First-principles data

- Sn<sub>3</sub>S<sub>2</sub>SeTe<sub>3</sub> [#146]: mBEEF DOS within ~0.2 eV of E<sub>F</sub> 0.329 states/eV per atom